DFT results

With rVV10, we obtain for TaMoSe₃Te in Pmm2, orthorhombic (remark: doubtful: the cell's symmetry or starting geometry may have kept it from a lower structure) a density of electronic states g(E) within roughly 0.4 eV on either side of the Fermi level of 0.651 states/eV per atom.

Calculations on substitutional Hf on the Ta site (site 1 of 2) in Ta₄InC₂P in P6̄m2, hexagonal (substituted fraction x = 1/16) with DFT (PBEsol) yield a density of electronic states g(E) within roughly 0.4 eV on either side of the Fermi level of 0.365 states/eV per atom.

With r2SCAN meta-GGA, we obtain for a neutral vacant S site in Pd₃Sb₂S₂ in I2₁3, cubic (28 atoms/cell) (remark: doubtful: the cells may differ in a second way, such as a distortion that only some of them made, so their differences needn't come from the stated change) a density of electronic states g(E) within roughly 0.4 eV on either side of the Fermi level of 0.319 states/eV per atom.

With AM05, we obtain for substitutional Ga on the Si site (next to 6 Pd and 3 Zr) in ZrPdSi in P31m, trigonal (substituted fraction x = 1/9) a density of electronic states g(E) within roughly 0.4 eV on either side of the Fermi level of 0.516 states/eV per atom.

With HSE06 hybrid DFT, we obtain for LaYSbBi in R3m, rhombohedral a density of electronic states g(E) within roughly 0.4 eV on either side of the Fermi level of 0.111 states/eV per atom.

With DFT (PBEsol), we obtain for substitutional Bi on the Sn site in Ba₄CaAl₅Sn in P6̄m2, hexagonal (substituted fraction x = 1/4) a density of electronic states g(E) within roughly 0.4 eV on either side of the Fermi level of 0.383 states/eV per atom.

With BEEF-vdW, we obtain for Pb substituting for As in Cu3AsTe4 in Pmn21 (1 in 4) a density of electronic states g(E) within roughly 0.4 eV on either side of the Fermi level of 0.458 states/eV per atom.

With SG4, we obtain for substitutional Nb on the W site (site 5 of 5) in W₅MoN₆ in P3m1, trigonal (substituted fraction x = 1/20) a density of electronic states g(E) within roughly 0.4 eV on either side of the Fermi level of 0.672 states/eV per atom.

With DFT-LDA, we obtain for Au₃GaAl₂ in P2₁/m, monoclinic a density of electronic states g(E) within roughly 0.4 eV on either side of the Fermi level of 0.269 states/eV per atom.

With HISS, we obtain for substitutional Re on the Mo site in D019 MoCo₃ in P6₃/mmc, hexagonal (substituted fraction x = 1/6) a density of electronic states g(E) within roughly 0.4 eV on either side of the Fermi level of 0.412 states/eV per atom, a near-E_F spin polarization of 3.96 %, a net magnetic moment of the simulation cell (spin only) of 35.31 μB and a highest spin magnetic moment among all atomic sites of 1.988 μB.

Calculations on a neutral vacant Ni site (site 1 of 3) in La₂Ni₄AgP₃ in P4̄m2, tetragonal (30 atoms/cell) with r2SCAN meta-GGA yield a density of electronic states g(E) within roughly 0.4 eV on either side of the Fermi level of 0.498 states/eV per atom.

Calculations on Pb substituting for Ca in SrCaInN in Cmcm (1 in 8) with HSE06 hybrid DFT yield a density of electronic states g(E) within roughly 0.4 eV on either side of the Fermi level of 0.242 states/eV per atom.

Calculations on Zr₃AlO in Cmcm, orthorhombic with HSE12s yield a density of electronic states g(E) within roughly 0.4 eV on either side of the Fermi level of 0.454 states/eV per atom.

Calculations on YGa4Al in Pmma with HSE06 hybrid DFT yield a density of electronic states g(E) within roughly 0.4 eV on either side of the Fermi level of 0.310 states/eV per atom.

With HSE06 hybrid DFT, we obtain for a neutral vacant Ge site (site 1 of 7) in Sn₃Si₅CGe₇ in Cm, monoclinic (48 atoms/cell) a density of electronic states g(E) within roughly 0.4 eV on either side of the Fermi level of 0.124 states/eV per atom.

Calculations on substitutional As on the Si site in GdIr₂Si₂ in I4/mmm, tetragonal (substituted fraction x = 1/10) with r2SCAN meta-GGA (remark: not the ground state) yield a density of electronic states g(E) within roughly 0.4 eV on either side of the Fermi level of 0.319 states/eV per atom, a near-E_F spin polarization of 2.26 %, a net magnetic moment of the simulation cell (spin only) of 35.89 μB and a highest spin magnetic moment among all atomic sites of 7.107 μB.

With HSE06 hybrid DFT, we obtain for SrRhAl4Si2 in P4/mmm a density of electronic states g(E) within roughly 0.4 eV on either side of the Fermi level of 0.178 states/eV per atom.

Calculations on ZrTaSn₂Se₈ in P2/m, monoclinic with HSE06+D3(BJ) yield a density of electronic states g(E) within roughly 0.4 eV on either side of the Fermi level of 0.174 states/eV per atom.

With r2SCAN+rVV10, we obtain for Fe₁₁Co₅ in P4/mmm, tetragonal a density of electronic states g(E) within roughly 0.4 eV on either side of the Fermi level of 0.369 states/eV per atom, a near-E_F spin polarization of -27.47 % and a highest spin magnetic moment among all atomic sites of 2.917 μB.

With HSE06 hybrid DFT, we obtain for a neutral interstitial C atom in YZr₂Ga₉ in P4/mmm, tetragonal (24 atoms/cell) a density of electronic states g(E) within roughly 0.4 eV on either side of the Fermi level of 0.322 states/eV per atom.

Calculations on a neutral interstitial H atom in CaLa₂Ru in C2/m, monoclinic (24 atoms/cell) with r2SCAN meta-GGA yield a density of electronic states g(E) within roughly 0.4 eV on either side of the Fermi level of 0.744 states/eV per atom.

With DFT-LDA, we obtain for neutral Fe on the P site in Fe₅GaP in P4/mmm, tetragonal (28 atoms/cell) a density of electronic states g(E) within roughly 0.4 eV on either side of the Fermi level of 1.061 states/eV per atom, a near-E_F spin polarization of -29.97 %, a net magnetic moment of the simulation cell (spin only) of 41.52 μB and a highest spin magnetic moment among all atomic sites of 2.288 μB.

Calculations on neutral Mn on the N site in Mn₆N in C2/m, monoclinic (28 atoms/cell) with r2SCAN meta-GGA yield a density of electronic states g(E) within roughly 0.4 eV on either side of the Fermi level of 1.074 states/eV per atom.

Calculations on a neutral vacant Hf site (next to 3 C and 3 N) in Hf₈C₅N₃ in R3̄m, rhombohedral (32 atoms/cell) with HISS yield a density of electronic states g(E) within roughly 0.4 eV on either side of the Fermi level of 0.081 states/eV per atom.